{"compound": "Cu3Al intermetallic", "space_group": "P3m1", "expt.": "Cu3Al (phase not stated): formation enthalpy -16.8 kcal/mol, or -0.182 eV/atom (298 K)", "method": "rev-vdW-DF2", "remark": "doubtful: it includes the strain energy of another functional's geometry", "formation enthalpy [eV/atom]": 0.0}
{"compound": "Ti2Pt3Pd3 intermetallic", "space_group": "P63/mmc", "system": "neutral Pt(Pd), 48-atom cell, from the pure elements", "method": "r2SCAN", "E_form [eV]": -0.3}
{"compound": "CNZr3", "space_group": "R3m", "system": "Mo(Zr) (next to 3 N), 1 in 21", "method": "MACE-MPA-0 (machine-learned potential)", "energy of substitution [eV]": 1.6}
{"compound": "N2OZr6", "space_group": "Pnnm", "system": "neutral B(i), 36-atom cell", "method": "HISS", "density of states within about 0.4 eV of the Fermi energy [states/eV per atom]": 0.408}
{"compound": "Ti2Nb intermetallic", "space_group": "I4/mmm", "system": "(001) facet, 4.4 Å film", "method": "mTASK", "work function [eV]": 2.4}
{"compound": "EuGeLi2S4", "space_group": "I-42m", "system": "(100) facet, 16.2 Å film", "method": "HSE06", "remark": "doubtful: it includes the strain energy of another functional's geometry", "surface energy [J/m^2]": 0.4}
{"compound": "indium manganese fluoride InMnF3", "space_group": "C2/m", "method": "MACE-MPA-0 (machine-learned potential)", "remark": "not the ground state", "wavenumber of the lowest-lying optical phonon at the Brillouin zone centre (negative if imaginary) [cm⁻¹]": 31.69}
{"compound": "AlCl10H4In", "space_group": "P1", "method": "HSE06+D3(BJ)", "theoretical energy gap [eV]": 4.9}
{"compound": "Ba4Rh2AgAuN2", "space_group": "I4/mmm", "method": "PET-OMat-S (machine-learned potential)", "aggregate shear-wave velocity V_S [km/s]": 1.952, "θ_D from the mean sound velocity [K]": 219.3}
{"compound": "Cs2GeSe4", "space_group": "C2/m", "system": "Rb(Cs) (site 2 of 2), 1 in 12", "method": "PET-OMat-S (machine-learned potential)", "energy of substitution [eV]": 0.2}
{"compound": "titanium aluminum cadmium phosphide Ti12Al3CdP2", "space_group": "P-6", "method": "rMS-RPBEl", "density of states within about 0.4 eV of the Fermi energy [states/eV per atom]": 0.984, "Ti6Cd2P–Ti6Al2P mixing energy (P-62m endmembers as reference) [meV/atom]": 3.703}
{"compound": "monoclinic O2Zr", "space_group": "P21/c", "system": "Au(Zr), 1 in 8", "method": "MACE-MPA-0+D3(BJ) (machine-learned potential)", "energy of substitution [eV]": 12.0}
{"compound": "O7Si2Y2", "space_group": "P21/m", "system": "Ge(O) (site 3 of 5), 1 in 28", "method": "HSE06", "theoretical largest gap near E_F [eV]": 1.884, "theoretical occupied-unoccupied gap [eV]": 1.683}
{"compound": "Cd4HgS2Se3", "space_group": "P1", "system": "neutral Hg interstitial, 30-atom cell", "method": "r2SCAN", "theoretical largest gap near E_F [eV]": 0.643, "theoretical occupied-unoccupied gap [eV]": 0.643}
{"compound": "W2Rh3Zn intermetallic", "space_group": "P4/mmm", "system": "neutral Zn(Rh) (next to 4 Rh, 4 W and 4 Zn), 24-atom cell, from the pure elements", "method": "SOGGA", "remark": "doubtful: it includes the strain energy of another functional's geometry", "E_form [eV]": 0.8}
{"compound": "niobium titanium selenide Nb2TiSe6", "system": "As(Se) (next to 1 Nb and 2 Ti) in a sheet, 1 in 18", "method": "PBEsol", "work function [eV]": 5.0}
{"compound": "MgPtCuIn", "space_group": "F-43m", "system": "(110) surface, 4.5 Å film", "method": "HSEsol", "work function [eV]": 3.8}
{"compound": "V2Rh3 intermetallic", "space_group": "Immm", "system": "(001) facet, 20.6 Å film", "method": "r2SCAN+SOC", "surface energy [J/m^2]": 2.3}
{"compound": "Co6BSn2", "space_group": "Fm-3m", "method": "PBEsol", "net spin moment [μ_B/atom]": 0.1}
{"compound": "scandium titanium rhodium boride Sc2TiRh5B2", "space_group": "P4/mbm", "system": "La(Sc), 1 in 8", "method": "r2SCAN", "a [Å]": 9.337, "lattice parameter c [Å]": 3.132, "mean distance between the dopant and its 17 nearest neighbours [Å]": 3.026, "ΔV_atom/V_atom [%]": 1.978}
{"compound": "calcium lanthanum phosphide CaLa2P", "system": "film with its surfaces parallel to the (11-20) planes, about 8 Å thick (on the ordered crystal's own axes)", "method": "PBEsol", "density of states within about 0.2 eV of the Fermi energy [states/eV per atom]": 1.362}
{"compound": "barium silver zinc antimonide Ba2AgZn3Sb4", "space_group": "P-4m2", "method": "optB88-vdW", "remark": "doubtful: it includes the strain energy of another functional's geometry", "formation enthalpy [eV/atom]": -0.5}
{"compound": "La2AgBi intermetallic", "space_group": "P4/mmm", "system": "Cd(Ag), 1 in 8", "method": "r2SCAN+SOC", "density of states within about 0.4 eV of the Fermi energy [states/eV per atom]": 0.846}
{"compound": "W2RhAl5", "space_group": "P4/mmm", "system": "neutral Al-on-Rh antisite, 32-atom cell, from the pure elements", "method": "r2SCAN", "remark": "doubtful", "E_form [eV]": -1.0}
{"compound": "In5N3P2", "space_group": "R3m", "system": "neutral Vac(N) (site 1 of 3), 30-atom cell", "method": "HSE06", "density of states within about 0.4 eV of the Fermi energy [states/eV per atom]": 0.123}
{"compound": "In2PAs", "space_group": "P4/mmm", "system": "Se substituting for As, 1 in 8", "method": "r2SCAN", "a [Å]": 3.957, "lattice parameter c [Å]": 5.604, "mean distance between the dopant and its 6 nearest neighbours [Å]": 2.837, "ΔV_atom/V_atom [%]": 0.547}
{"compound": "LaCrCl6", "space_group": "Fm-3m", "method": "r2SCAN", "remark": "doubtful", "conduction-band effective mass [mₑ]": 0.79}
{"compound": "lanthanum iridium tin antimonide LaIr2SnSb", "space_group": "P4/nmm", "method": "r2SCAN", "density of states within about 0.2 eV of the Fermi energy [states/eV per atom]": 0.528}
{"compound": "WFe2Al intermetallic", "space_group": "P4/mmm", "system": "(110) facet, 4.0 Å film", "method": "HSEsol", "remark": "doubtful: it includes the strain energy of another functional's geometry", "surface energy [J/m^2]": 1.5}
{"compound": "cesium molybdenum telluride CsMo3Te3", "space_group": "P63/m", "method": "SevenNet-l3i5+D3(BJ) (machine-learned potential)", "formation enthalpy [eV/atom]": -0.5}
{"compound": "magnesium mercury sulfide Mg2HgS3", "space_group": "Fdd2", "system": "(010) facet, 12.1 Å film", "method": "HSE12", "conduction band minimum below the vacuum level [eV]": 3.7}
{"compound": "Nb5Mo4Cu", "space_group": "P4/mmm", "method": "r2SCAN+SOC", "density of states within about 0.2 eV of the Fermi energy [states/eV per atom]": 0.724}